First-principles data

Task: estimate the rev-vdW-DF2 result for the band of the O-H stretch of hydrogen-bonded OH bonded to Si (one mode per cell) at the reacting site after the step Zn-O-H* + Hf(NMe2)4 → Zn-O-Hf(NMe2)3* + HNMe2 (earlier: ZnMe2 binds at O-H and loses Me as CH4, then H2O replaces the grafted group's Me with OH, releasing CH4) on α-cristobalite SiO2(101) surface with 4.9 single silanol groups per nm² (in-plane cell area of 1.6 nm²) (remark: the product may have lower forms).
Answer: average length of the stretching bonds 1.024 Å